| Crystal | Symmetry | Case | Method | Remark | Result |
|---|---|---|---|---|---|
| (001)-oriented IrO₅Ti₂ surface | C2/m | 9.7 Å thick film | DFT (r2SCAN) | - | average distance from each atom to its closest neighbor 1.910 Å; film thickness (nucleus to nucleus) 7.888 Å; shortest interatomic distance 1.789 Å |
| GaIn₃O₆ | R3̄ | zinc substituting for gallium (site 2 of 2), 1 out of 4 | r2SCAN+D3(BJ)-ATM | - | calculated maximum bandgap in the neighbourhood of the Fermi energy 1.721 eV; calculated energy separation between the highest filled and lowest empty states 0.000 eV |
| Ge₁₃Sn₃ | Cm | - | vdW-DF3-opt2 | - | calculated energy separation between the highest filled and lowest empty states 0.000 eV |
| AlPdPt₆ | P4/mmm | neutral platinum antisite on the aluminum site, 32-atom cell, chemical potentials of the pure elements | TPSS | doubtful: it includes the strain energy of another functional's geometry | formation enthalpy 2.7 eV |
| CsH₄KPd | I4̄m2 | neutral hydrogen-site vacancy, calculated in a cell of 56 atoms | DFT (PBEsol) | - | calculated maximum bandgap in the neighbourhood of the Fermi energy 1.463 eV; calculated energy separation between the highest filled and lowest empty states 0.661 eV |
| Cd₂HgMg₂S₄Se | Imm2 | - | r2SCAN-L | - | N(E) within ~0.4 eV of E_F 0.140 states/eV per atom |
| BCaPt₃ | Pm | neutral calcium-site vacancy, 30-atom cell, chemical potentials of the pure elements | DFT (r2SCAN) | - | formation enthalpy 3.6 eV |
| MnPd₈V₂ | - | (100) film, film thickness ~13 Å, plane indexed on the ordered lattice | DFT (r2SCAN) | - | total magnetic moment per atom 0.8 Bohr magnetons per atom |
| AuInSn | P63mc | neutral In vacancy, 24-atom cell | DFT (PBEsol) | - | N(E) within ~0.4 eV of E_F 0.407 states/eV per atom |
| BaPPd | P6̄m2 | neutral palladium-site vacancy, calculated in a cell of 24 atoms | DFT (r2SCAN) | doubtful | N(E) within ~0.4 eV of E_F 0.588 states/eV per atom |
| Ga₆NbTi | P4/mmm | - | DFT (r2SCAN) | - | a-axis lattice constant 3.770 Å; unit-cell parameter c 8.751 Å |
| Al₂NiRu₂ | P4/m | - | DFT (r2SCAN) | - | crystal density 8.185 g/cc; average distance from each atom to its closest neighbor 2.529 Å; a-axis lattice constant 6.548 Å; unit-cell parameter c 2.979 Å; mean Ni–neighbor distance (14 nearest neighbors) 2.716 Å |